The (11-20) surface of GaAlNAs in P3m1 (5.3 Å film) was studied in PBEsol, where its surface formation energy equals 0.46 J m-2.
Within PBEsol, a tetragonal gallium antimonide(100) slab in #119 (16.6 Å film) is found to have a work function φ of 4.18 eV. In experiments on GaSb (F-43m), the work function is 4 eV (single crystal, (100) face, p-type).
Within HSE06, Bi substituting for S (site 1 of 6) in WMo3S6Se2 in Pm (8.33% Bi) is found to have a calculated largest energy gap near the Fermi level of 0.895 eV and a calculated ε(lowest unoccupied) − ε(highest occupied) of 0.000 eV.
an orthorhombic In2AlP2Sb(010) slab in #44 (8.5 Å film) was studied in PBEsol, where its average distance from each atom to its closest neighbor equals 2.514 angstrom, its vertical distance between the film's topmost and bottommost nuclei equals 6.976 angstrom and its minimum distance between any two atoms equals 2.404 angstrom.